First-principles data

GaAs0.1875Sb0.8125/AlAs on Al0.5Ga0.5As0.6875Sb0.3125(110) by HSE06 + spin-orbit coupling → conduction-band edge of the second layer above that of the first layer 0.0781 eV, valence-band edge of the first layer above that of the second layer 1.31 eV, calculated band gap of the first layer 0.487 eV, calculated band gap of the second layer 1.87 eV
MgTe/CdTe interface, strained to CdTe (001) by HSE06 + spin-orbit coupling → conduction-band edge of the second layer above that of the first layer -1.01 eV, valence-band edge of the first layer above that of the second layer -0.663 eV, calculated band gap of the first layer 2.93 eV, calculated band gap of the second layer 1.27 eV
GaAs/AlAs on In0.25Ga0.75As(001) by HSE06 + spin-orbit coupling → conduction-band edge of the second layer above that of the first layer 0.215 eV, valence-band edge of the first layer above that of the second layer 0.600 eV, calculated band gap of the first layer 1.03 eV, calculated band gap of the second layer 1.84 eV; vs lab value: the interface of GaAs with AlAs: conduction band offset 0.29 eV (AlAs's edge is the higher, 300 K), valence band offset 0.44 eV (in size, photoemission)
SrTiO3/SrSn0.5Zr0.5O3 interface, strained to GdScO3 (001) by a dielectric-dependent hybrid + spin-orbit coupling (remark: this method failed a lab check: barrier for electrons) → conduction-band edge of the second layer above that of the first layer 2.45 eV
InP0.75As0.25/Ga0.0625In0.9375P interface, strained to InP (001) by HSE06 + spin-orbit coupling → conduction-band edge of the second layer above that of the first layer 0.116 eV, valence-band edge of the first layer above that of the second layer 0.156 eV, calculated band gap of the first layer 1.09 eV, calculated band gap of the second layer 1.36 eV
In0.125Ga0.875As0.6875P0.3125/Al0.75Ga0.25As0.625P0.375 interface, strained to GaAs (001) by HSE06 + spin-orbit coupling → conduction-band edge of the second layer above that of the first layer 0.0376 eV, valence-band edge of the first layer above that of the second layer 0.433 eV, calculated band gap of the first layer 1.44 eV, calculated band gap of the second layer 1.91 eV
ZnO/Cd0.0625Zn0.9375O on ZnO(0001) by HSE06 + spin-orbit coupling → conduction-band edge of the second layer above that of the first layer -0.147 eV, calculated band gap of the first layer 2.47 eV, calculated band gap of the second layer 2.29 eV
Ga0.125In0.875As/Al0.1875In0.8125P interface, strained to In0.75Al0.25As (001) by HSE06 + spin-orbit coupling → conduction-band edge of the second layer above that of the first layer 0.704 eV, valence-band edge of the first layer above that of the second layer 0.418 eV, calculated band gap of the first layer 0.353 eV, calculated band gap of the second layer 1.47 eV
In0.625Al0.375As/In0.125Ga0.875As0.125Sb0.875 on InP(001) by HSE06 + spin-orbit coupling → conduction-band edge of the second layer above that of the first layer 0.347 eV, valence-band edge of the first layer above that of the second layer -0.978 eV, calculated band gap of the first layer 1.15 eV, calculated band gap of the second layer 0.517 eV
SrZrO3/PbTi0.5Zr0.5O3 interface, strained to SrZrO3 (001) by a dielectric-dependent hybrid + spin-orbit coupling (remark: this method failed a lab check: barrier for electrons) → conduction-band edge of the second layer above that of the first layer -1.49 eV
GaN/Al0.875In0.125N interface, strained to AlN (0001) by HSE06 + spin-orbit coupling → conduction-band edge of the second layer above that of the first layer 0.595 eV, calculated band gap of the first layer 3.32 eV, calculated band gap of the second layer 4.46 eV
Ga0.25In0.75As/In0.125Al0.6875Ga0.1875As0.625Sb0.375 interface, strained to InP (001) by HSE06 + spin-orbit coupling → conduction-band edge of the second layer above that of the first layer 1.10 eV, valence-band edge of the first layer above that of the second layer 0.00436 eV, calculated band gap of the first layer 0.448 eV, calculated band gap of the second layer 1.55 eV
Al0.0625Ga0.9375As0.5625Sb0.4375/In0.4375Al0.1875Ga0.375As interface, strained to InP (001) by HSE06 + spin-orbit coupling → conduction-band edge of the second layer above that of the first layer -0.266 eV, valence-band edge of the first layer above that of the second layer 0.420 eV, calculated band gap of the first layer 0.764 eV, calculated band gap of the second layer 0.918 eV
GaAs/ZnTe0.25Se0.75 interface, strained to In0.3125Ga0.6875As (110) by HSE06 + spin-orbit coupling (remark: this method failed a lab check: barrier for electrons) → conduction-band edge of the second layer above that of the first layer 0.396 eV
β-Al0.25In0.25Ga1.5O3/β-Ga0.5Al1.5O3 interface, strained to β-Al0.5Ga1.5O3 (−201) by a dielectric-dependent hybrid + spin-orbit coupling → conduction-band edge of the second layer above that of the first layer 1.13 eV, calculated band gap of the first layer 5.12 eV, calculated band gap of the second layer 6.79 eV
β-Al0.25In0.25Ga1.5O3/β-In0.5Al0.5GaO3 interface, strained to β-Ga2O3 (010) by a dielectric-dependent hybrid + spin-orbit coupling → conduction-band edge of the second layer above that of the first layer -0.120 eV, calculated band gap of the first layer 5.02 eV, calculated band gap of the second layer 4.69 eV
In0.3125Ga0.6875As0.25Sb0.75/AlSb0.6875As0.3125 interface, strained to GaSb (001) by HSE06 + spin-orbit coupling → conduction-band edge of the second layer above that of the first layer 0.618 eV, valence-band edge of the first layer above that of the second layer 0.437 eV, calculated band gap of the first layer 0.313 eV, calculated band gap of the second layer 1.37 eV
In0.875Ga0.125As/In0.875Al0.125P on In0.75Al0.25As(001) by HSE06 + spin-orbit coupling → conduction-band edge of the second layer above that of the first layer 0.624 eV, valence-band edge of the first layer above that of the second layer 0.399 eV, calculated band gap of the first layer 0.353 eV, calculated band gap of the second layer 1.38 eV
Ge0.8125Si0.1875/Ge interface, strained to Si0.5Ge0.5 (001) by HSE06 + spin-orbit coupling → conduction-band edge of the second layer above that of the first layer 0.0649 eV, valence-band edge of the first layer above that of the second layer -0.196 eV, calculated band gap of the first layer 0.812 eV, calculated band gap of the second layer 0.681 eV
Zn0.4375Cd0.5625Se/Zn0.3125Cd0.1875Mg0.5Se on InP(001) by HSE06 + spin-orbit coupling → conduction-band edge of the second layer above that of the first layer 0.561 eV, valence-band edge of the first layer above that of the second layer 0.379 eV, calculated band gap of the first layer 1.68 eV, calculated band gap of the second layer 2.62 eV
GaSb0.5As0.5/AlAs interface, strained to In0.525Ga0.475P (001) by HSE06 + spin-orbit coupling → conduction-band edge of the second layer above that of the first layer -0.116 eV, valence-band edge of the first layer above that of the second layer 1.24 eV, calculated band gap of the first layer 0.863 eV, calculated band gap of the second layer 1.98 eV
In0.5Ga0.5As/In0.125Al0.875As on In0.25Al0.75As(001) by HSE06 + spin-orbit coupling → conduction-band edge of the second layer above that of the first layer 0.629 eV, valence-band edge of the first layer above that of the second layer 0.512 eV, calculated band gap of the first layer 0.727 eV, calculated band gap of the second layer 1.87 eV
ZnTe/MgTe interface, strained to Zn0.5Mg0.5Te (110) by HSE06 + spin-orbit coupling → conduction-band edge of the second layer above that of the first layer 0.619 eV, valence-band edge of the first layer above that of the second layer 0.709 eV, calculated band gap of the first layer 1.63 eV, calculated band gap of the second layer 2.96 eV
Ga0.8125Al0.1875N/GaN interface, strained to AlN (0001) by HSE06 + spin-orbit coupling → conduction-band edge of the second layer above that of the first layer -0.215 eV, calculated band gap of the first layer 3.69 eV, calculated band gap of the second layer 3.32 eV